Calculations on SrRuFeO6 (space group P312, trigonal) with PET-OMat-S (machine-learned potential) yield a shear modulus (VRH average) of 34.59 GPa, an aggregate Young's modulus Y (VRH) of 91.74 GPa, a c11 of 171.2 GPa, a c12 of 93.81 GPa, a c13 of 52.95 GPa and a c33 of 99.38 GPa.